Q: What does HSE06 give for substitutional W on an Hf site near the amorphous HfO₂/amorphous SiO₂ interface (interface 2, depth 0.3 Å into a-HfO₂, 7 oxygen neighbors) (remark: one site in one model; not converged with the cell's size; this method missed its lab check; includes rebonding)?
A: The energy of the vertical +1 → 0 charge transition level measured from the valence band edge of amorphous HfO₂ is 4.81 eV, the structural relaxation energy after vertical charging, q = +1 to q = 0 is 1.57 eV, the energy of the vertical 0 → +1 charge transition level measured from the valence band edge of amorphous HfO₂ is 1.88 eV, the structural relaxation energy after vertical charging, q = 0 to q = +1 is 1.37 eV and the ΔQ (+1/0) is 15.5 amu^½ Å.

Task: estimate the HSE06 result for vacant O site near the boundary between non-crystalline HfO₂ and non-crystalline Al₂O₃ (interface 1, depth 3.0 Å into a-Al₂O₃, 3 aluminum neighbors) (remark: one site in one model; a metastable level; not converged with the cell's size; this method missed its lab check; includes rebonding).
Answer: energy of the vertical +1 → 0 charge transition level measured from the valence band edge of amorphous HfO₂ 5.38 eV, structural relaxation energy after vertical charging, q = +1 to q = 0 1.49 eV, energy of the vertical 0 → +1 charge transition level measured from the valence band edge of amorphous HfO₂ 2.11 eV, structural relaxation energy after vertical charging, q = 0 to q = +1 1.79 eV and ΔQ (+1/0) 15.4 amu^½ Å